First-principles data

At the DFT-r2SCAN level, the Cd1 O3 Zn2(110) surface (Cmc2₁, orthorhombic) shows a specific surface energy of 1.07 J/m².

At the optB86b-vdW level, N1 Sr2 (R3̄m, rhombohedral) shows a formation energy per atom of -0.69 eV per atom.

According to DFT-r2SCAN, the (301) surface of MnCu8 (I4/mmm) has a specific surface energy of 1.52 J/m².

At the DFT-r2SCAN level, the (2-1-12) surface of Cr2Se3 (P-31c) shows a WF of 5.28 eV.

According to DFT-r2SCAN, the (100) surface of Pb4TiO6 (Cc) (remark: perhaps lowered by a distortion) has a specific surface energy of 0.25 J/m².

According to DFT-r2SCAN, ordered CdSe₀.₂₅S₀.₇₅ (R3m, rhombohedral) has a volume per atom of 26.2 Å3/atom.

At the DFT-r2SCAN level, Pd2Si (P-62m) shows a r²SCAN fraction of the positive part of CTE(300 K) compensated by modes with γi < 0 of 0.00 % and a direction-averaged CLTE at 300 K (full QHA with r2SCAN) of 18.5 10⁻⁶/K. In the lab, it shows a linear thermal expansion coefficient of 15.5 10⁻⁶/K.

According to r2SCAN+rVV10, Ba2 O10 W3 (C2/m, monoclinic) (remark: without scattering by electrons) has a lattice thermal conductivity κa at 300 K from r2SCAN BTE calculations of 3.02 W m⁻¹ K⁻¹, a lattice thermal conductivity along the b axis at 300 K (BTE, r2SCAN) of 2.70 W m⁻¹ K⁻¹, a c-axis lattice thermal conductivity at 300 K from the Boltzmann transport equation with r2SCAN of 2.61 W m⁻¹ K⁻¹, an average lattice thermal conductivity κL at 300 K without isotope scattering (Boltzmann transport equation, r2SCAN) of 2.77 W m⁻¹ K⁻¹ and a maximum directional lattice thermal conductivity at 300 K from the Boltzmann transport equation with r2SCAN of 3.03 W m⁻¹ K⁻¹.